Calculated properties

Q: What does DFT-PBEsol give for Hf2CrIn in P4/mmm (+1.6% [100] uniaxial strain) (remark: doubtful: differences from other cells or methods may come from unequal k-meshes, smearings or other settings)?
A: The minimum optical phonon frequency ω_min at the Γ point (imaginary modes negative) is 84.53 cm^-1.

Q: What does DFT-r2SCAN give for ordered AlAs0.8Sb0.2 in Imm2?
A: The minimum optical phonon frequency ω_min at the Γ point (imaginary modes negative) is 67.87 cm^-1.

Task: estimate the Tersoff (force field) result for Ge3Si11 in R3m (+0.8% [1-100] uniaxial strain).
Answer: minimum optical phonon frequency ω_min at the Γ point (imaginary modes negative) 54.85 cm^-1

Q: What does DFT-PBEsol give for Ca3AsF3 in P21/m?
A: The minimum optical phonon frequency ω_min at the Γ point (imaginary modes negative) is -100.4 cm^-1.

Q: What does DFT-r2SCAN give for AuSnBi in F-43m?
A: The minimum optical phonon frequency ω_min at the Γ point (imaginary modes negative) is 75.12 cm^-1.

Q: What does vdW-DF2 give for GeIBr in C2/m?
A: The minimum optical phonon frequency ω_min at the Γ point (imaginary modes negative) is 29.20 cm^-1.

Task: estimate the DFT-r2SCAN result for Rb3K3TeS2Se3 in R3 (+1.5% [1-100] uniaxial strain).
Answer: minimum optical phonon frequency ω_min at the Γ point (imaginary modes negative) 42.30 cm^-1

Q: What does DFT-HSE06 give for TiNi5P in P4/mmm?
A: The minimum optical phonon frequency ω_min at the Γ point (imaginary modes negative) is 153.8 cm^-1.

Task: estimate the rVV10 result for fluorine in Cmce (at 1 gigapascals).
Answer: minimum optical phonon frequency ω_min at the Γ point (imaginary modes negative) 48.19 cm^-1

Task: estimate the DFT-HSE06 result for TiIr in Pmma.
Answer: minimum optical phonon frequency ω_min at the Γ point (imaginary modes negative) 85.87 cm^-1

Q: What does DFT-r2SCAN give for TiW2C2 in Immm (at the lattice parameters of TiNb2C2)?
A: The minimum optical phonon frequency ω_min at the Γ point (imaginary modes negative) is 130.8 cm^-1.

Task: estimate the DFT-r2SCAN result for BaMg2Ag2 in I4/mmm.
Answer: minimum optical phonon frequency ω_min at the Γ point (imaginary modes negative) 80.99 cm^-1

Task: estimate the DFT-HSE06 result for TiRhCuGa in F-43m (-2.4% biaxial strain in the (111) plane).
Answer: minimum optical phonon frequency ω_min at the Γ point (imaginary modes negative) 102.8 cm^-1

Q: What does PET-OMat-S (machine-learned potential) give for CaHfSb in P4/nmm?
A: The minimum optical phonon frequency ω_min at the Γ point (imaginary modes negative) is 85.84 cm^-1.

Task: estimate the DFT-r2SCAN result for BaHN in Pnma.
Answer: minimum optical phonon frequency ω_min at the Γ point (imaginary modes negative) 41.34 cm^-1, average electronic part of the relative permittivity 4.409 and static refractive index n(0) averaged over directions 2.100

Task: estimate the DFT-HSE06 result for Cu2ZnSiS2Se2 in Fmm2.
Answer: minimum optical phonon frequency ω_min at the Γ point (imaginary modes negative) 72.14 cm^-1